Simulation summary

unsupported GaN(100) film (NaCl structure, Fm-3m, 8 cation layers), 2 by 2 cell, each surface having taken up 2 HF for every 36 Å² by r2SCAN+rVV10 (remark: not checked against measurements; the film left that phase as it relaxed, and what it became depends on the search) -> slab energy in excess of the bulk crystal and free HF at 0 K, divided by the total area of both surfaces -4.749 J/m², formation energy from bulk wurtzite (P63mc) and free HF molecules at 0 K 208.6 meV per cation, adsorption energy per HF relative to the bare film (negative if favorable) -6.830 eV
reaction MoO2(acac)2* → MoO2(CH3C(O)CHC(CH2)O)(acac)* + H* on Mo(321) precovered with 5.4 Si per nm², 1.67 nm² cell, acac: acetylacetonate by rev-vdW-DF2 (remark: this method missed its lab check on clean surfaces' barriers; the clean surface was searched harder than the layer; it binds differently on the clean surface) -> coverage-induced shift of the transition-state energy from its clean-surface value, both relative to the gas phase 3.23 eV